Calculated properties

With r2SCAN, we obtain for MoNi2Pt6 [C2/m] a size of the Ni NMR quadrupolar coupling C_Q of 10.8 MHz and a highest Ni NQR frequency of 5.42 MHz.

With r2SCAN, we obtain for Sc2InAl2 [P4/mbm] a size of the In NMR quadrupolar coupling C_Q of 55.6 MHz, a highest In NQR frequency of 9.27 MHz, a V_zz at the Al nucleus of -1.29 ×10²¹ V/m², an asymmetry parameter η of the Al EFG tensor of 0.02, a size of the Al NMR quadrupolar coupling C_Q of 4.56 MHz and a highest Al NQR frequency of 1.37 MHz.

Calculations on Na2PdNpO6 [R-3] with r2SCAN yield a size of the O NMR quadrupolar coupling C_Q of 6.93 MHz and a highest O NQR frequency of 2.08 MHz.

With r²SCAN+rVV10, we obtain for CsNa2BiBr6 [R3] a size of the Bi NMR quadrupolar coupling C_Q of 44.4 MHz and a highest Bi NQR frequency of 7.40 MHz.

Calculations on NaCaB5O9 [P21/c] with r2SCAN yield a size of the Ca NMR quadrupolar coupling C_Q of 3.42 MHz and a highest Ca NQR frequency of 0.729 MHz.

With r2SCAN, we obtain for LaCoZn2 [Cmcm] a size of the Co NMR quadrupolar coupling C_Q of 43.8 MHz, a highest Co NQR frequency of 9.23 MHz, a V_zz at the Zn nucleus of 3.03 ×10²¹ V/m², an asymmetry parameter η of the Zn EFG tensor of 0.59, a size of the Zn NMR quadrupolar coupling C_Q of 8.93 MHz and a highest Zn NQR frequency of 2.53 MHz.

Calculations on BiNiPuO6 [P-31c] with r²SCAN+U yield a size of the Ni NMR quadrupolar coupling C_Q of 4.13 MHz, a highest Ni NQR frequency of 2.06 MHz, a V_zz at the O nucleus of -5.35 ×10²¹ V/m², an asymmetry parameter η of the O EFG tensor of 0.80, a size of the O NMR quadrupolar coupling C_Q of 3.31 MHz and a highest O NQR frequency of 0.905 MHz.

With r²SCAN+rVV10, we obtain for Rb3Re2NCl10 [I4/mmm] a size of the N NMR quadrupolar coupling C_Q of 2.66 MHz and a highest N NQR frequency of 1.99 MHz.

With r2SCAN, we obtain for Sr2CaMoN4 [Pmn21] a size of the Ca NMR quadrupolar coupling C_Q of 1.63 MHz, a highest Ca NQR frequency of 0.348 MHz, a V_zz at the Mo nucleus of 8.58 ×10²¹ V/m², an asymmetry parameter η of the Mo EFG tensor of 0.34, a size of the Mo NMR quadrupolar coupling C_Q of 4.57 MHz and a highest Mo NQR frequency of 1.34 MHz.

Calculations on K3Sc3HfS8 [R-3m] with r2SCAN yield a size of the Sc NMR quadrupolar coupling C_Q of 2.39 MHz, a highest Sc NQR frequency of 0.467 MHz, a V_zz at the Hf nucleus of 2.64 ×10²¹ V/m², an asymmetry parameter η of the Hf EFG tensor of 0.00, a size of the Hf NMR quadrupolar coupling C_Q of 215 MHz and a highest Hf NQR frequency of 46.1 MHz.

Calculations on C14H20N2S2 [P21/c] with r²SCAN+rVV10 yield a size of the S NMR quadrupolar coupling C_Q of 25.7 MHz and a highest S NQR frequency of 13.2 MHz.

Calculations on RbK2Gd(AsO4)2 [P-3m1] with r2SCAN yield a size of the K NMR quadrupolar coupling C_Q of 0.981 MHz, a highest K NQR frequency of 0.491 MHz, a V_zz at the Gd nucleus of 1.84 ×10²¹ V/m², an asymmetry parameter η of the Gd EFG tensor of 0.00, a size of the Gd NMR quadrupolar coupling C_Q of 56.6 MHz and a highest Gd NQR frequency of 28.3 MHz.

With r²SCAN+rVV10, we obtain for CsKAs2P [Fmmm] a size of the K NMR quadrupolar coupling C_Q of 1.71 MHz, a highest K NQR frequency of 0.855 MHz, a V_zz at the As nucleus of -19.7 ×10²¹ V/m², an asymmetry parameter η of the As EFG tensor of 0.61, a size of the As NMR quadrupolar coupling C_Q of 148 MHz and a highest As NQR frequency of 78.5 MHz.

With r²SCAN+U+rVV10, we obtain for Cs3InV2Cl9 [C2/m] a size of the V NMR quadrupolar coupling C_Q of 4.61 MHz and a highest V NQR frequency of 0.984 MHz.

With r²SCAN+rVV10, we obtain for TiTa2Te6 [C2/m] a size of the Ta NMR quadrupolar coupling C_Q of 1357 MHz and a highest Ta NQR frequency of 287 MHz.

Calculations on LiUO3 [R3c] with r²SCAN+U yield a size of the O NMR quadrupolar coupling C_Q of 0.932 MHz and a highest O NQR frequency of 0.269 MHz.